the gas-phase reaction SbH2(NEtMe) → SbH3 + MeN=CHMe was studied in transition-state theory on PBE0-D3(BJ) (remark: not checked against measurements), where its log10 of the high-pressure rate constant in s⁻¹ (200 °C) equals -14.6, its log10 of the high-pressure rate constant in s⁻¹ (300 °C) equals -9.7 and its log10 of the high-pressure rate constant in s⁻¹ (400 °C) equals -6.2.
A C atom (bonded to 2 C and N) of intact adsorbed aniline on (111)-oriented CoSi₂ with a bare surface ending in the atomic planes Si, Co, Si (adsorbed at a surface density of 0.91 × 10¹⁴ per cm²) was studied in r2SCAN ΔSCF on r2SCAN+rVV10 geometries (remark: its lab check passed, but had no case like this), where its core-level C 1s binding energy (from the Fermi level, calibrated to one measured line) equals 285.78 eV.
Within rev-vdW-DF2, the band of the antisymmetric Hf-Cl stretch of Cl bonded to Hf (the lower in wavenumber of 2 such; one mode per cell) at the reacting site after the step Hf-O-H* + HfCl4 → Hf-O-HfCl3* + HCl (earlier: HfCl4 binds at O-H and loses Cl as HCl, then H2O replaces the grafted group's Cl with OH, releasing HCl (three times)) on hydroxylated α-cristobalite SiO₂(101) (single silanols, 4.9 OH/nm²) (computational cell 1.6 nm² in area) (remark: such values missed their lab check in r2SCAN+rVV10; the product may have lower forms; less sure, as it couples to atoms that were held) is found to have a harmonic wavenumber of 302 cm-1.
One CO molecule in hydrogenated amorphous carbon (a-C:H) with 36% H (modelled as C96H54) (at one cell's lowest site, centred 2.9 Å from the nearest atom of the undisturbed glass, closest contact C to H 2.68 Å) was studied in rev-vdW-DF2 on r2SCAN+rVV10 geometries (remark: not checked against measurements; the glass is a bond-switching model; for the intact gas, which may also react with the glass), where its solution energy (from the free gas, negative if bound) equals -0.38 eV.